crystal, space group, case, method, result
Al3FeY3Si2, P-62m, -, r2SCAN meta-GGA, formation energy -0.65 eV per atom
Hf2Fe3Al, R-3m, -, r2SCAN meta-GGA, largest atomic moment 2.18 μB; magnetisation 0.56 T; size of the spin polarisation at Fermi level 12 %
HfBi2, Pnnm, -, "r²SCAN+rVV10, at 300 K with vibrations", volume at 300 K with vibrations by r2SCAN 26.73 Å³ per atom
ZnBa2N2, I4/mmm, -, HSE06 hybrid DFT, calculated least direct gap 1.34 eV
NiHf5Sb3, P63/mcm, -, "the Boltzmann equation for a metal (on r²SCAN's electron-phonon coupling, with PBEsol's spin-orbit correction)", "mean free path of electrons at 300 K 4.4 nm; phonon-limited resistivity at 300 K 49.39 μΩ cm; resistivity at 300 K of a square wire 8 nm wide in r2SCAN, with any correction for spin-orbit coupling 29.0 μΩ cm; Drude lifetime of the electrons at 300 K in r2SCAN, with any correction for spin-orbit coupling 11.1 fs; ratio of the highest to the lowest resistivity by direction in r2SCAN, with any correction for spin-orbit coupling 4.90; phonon-limited resistivity at 300 K along the best direction in r2SCAN, with any correction for spin-orbit coupling 23.19 μΩ cm"
AgRbCl4, C2/c, -, HSE06 hybrid DFT, calculated band gap 2.22 eV
Y3Sr2Te6, C2/m, -, r²SCAN+rVV10, shear modulus 25 GPa; Young's modulus 61 GPa
Pd2KO3, R-3m, temperature: 300, HSE06 hybrid DFT, lattice thermal conductivity along c at 300 K by the Boltzmann equation in HSE06 2.71 W/(m K)
AlCr8Ta3, P3m1, -, "Meep, on r²SCAN", wire-grid extinction ratio at 365 nm 38.1 dB; wire-grid transmittance at 365 nm 67 %
SnGa4Sb2Se, I-42m, -, HSE06 hybrid DFT, calculated least direct gap 0.66 eV
Li5NbO5, C2/m, -, r2SCAN meta-GGA, volume 9.7 Å³ per atom
SnCuZr, Pnma, -, linear response in LDA, largest Stoner factor 0.38
Zn5Se4S, R3m, -, "AMSET without the carriers' screening of phonons (r²SCAN's bands fitted to HSE06's, with spin-orbit coupling)", mobility of holes at 900 K by AMSET 7 cm²/(V s); peak power factor with holes at 900 K by AMSET 9.1 μW/(cm K²); Seebeck coefficient with 10¹⁹ holes per cm³ at 900 K by AMSET 439 μV/K; peak figure of merit with holes at 900 K for an assumed lattice 0.45; mobility of holes at 900 K by AMSET along the second-best axis 9 cm²/(V s); rate at which polar phonons scatter holes in the pure crystal at 900 K 236.2 per ps
Ag2In2Te3Se, C2, temperature: 300, Boltzmann equation in PBEsol, "mean width of the phonons, as a share of their frequency, at 300 K by the Boltzmann equation in PBEsol 4.65 %; share of the lattice thermal conductivity that is tunnelling between modes at 300 K by the Boltzmann equation in PBEsol 4.20 %"
Nb6FeAl, Pm-3, -, r2SCAN meta-GGA, largest atomic moment 2.44 μB; magnetisation 0.00 T; size of the spin polarisation at Fermi level 0.00 %; lead of parallel spins over the best other order -72 meV per magnetic atom
cesium tellurite (Cs2TeO3), P321, -, r2SCAN meta-GGA, formation energy -1.61 eV per atom
Y4Te3Se2S2, C2/m, -, r2SCAN meta-GGA, electronic permittivity by r2SCAN 7.62
Ti2HfN, Cmmm, -, r2SCAN meta-GGA, phonon-limited resistivity at 300 K 21.1 μΩ cm
gamma-yttrium pyrosilicate, -, -, r2SCAN meta-GGA, magnetic moment 0.00 μB per atom
Ta2ZrN, I4/mmm, -, r2SCAN meta-GGA, density 12.36 g/cm³; energy above competing phases 21 meV/atom; cohesive energy 7.56 eV/atom; states at Fermi level 0.40 per eV per atom
yttrium oxytelluride (Y2O2Te), I4/mmm, -, HSE06 hybrid DFT, magnetic moment 0.00 μB per atom
FeCuCa2O3Se, P4/nmm, -, "r²SCAN, with PBEsol+U's ε∞", "highest vibration at Γ, with the longitudinal shift 736 cm⁻¹"
(112) In2Rh2Th surface, Cmc21, -, r²SCAN+rVV10, surface energy 1.34 J/m²
ZnCdSi2P4, I-4, -, r2SCAN meta-GGA, shear modulus 50 GPa; Young's modulus 126 GPa